Calculated properties

Task: estimate the r²SCAN ΔSCF on r²SCAN+rVV10 geometries result for a surface Ga atom (bonded to 4 N, and to Al of the adsorbate; 1.1 Å below the adsorbate-free surface's top heavy atom) beside reacted AlMe2(OiPr) (split into C4H10AlO (on Ga and N) and CH3 (on Ga)) on clean GaN(10-10) slab (coverage 1.01 per nm²) (remark: its lab check passed, but had no case like this; its calibration, in a metal, may not carry over; other products may be lower).
Answer: binding energy Eb of the gallium 2p3/2 level with respect to the vacuum level of the surface without adsorbates (calibrated to one measured line) 1121.75 eV

Task: estimate the PBEsol ΔSCF on r²SCAN+rVV10 geometries result for a surface Ga atom (bonded to 3 O, and to Cl of the adsorbate; 0.1 Å below the adsorbate-free surface's top heavy atom; Ga-O 1.76 to 1.87 Å, Ga-adsorbate Cl 2.36 Å) beside reacted SiMe3Cl (split into C3H9Si (on O) and Cl (on Ga)) on clean (010) surface of β-Ga₂O₃ (coverage 0.73 per nm²) (remark: its lab check passed, but had no case like this; the surface is metastable, as it has a lower form; its calibration, in a metal, may not carry over; other products may be lower).
Answer: binding energy Eb of the gallium 2p3/2 level with respect to the vacuum level of the surface without adsorbates (calibrated to one measured line) 1123.03 eV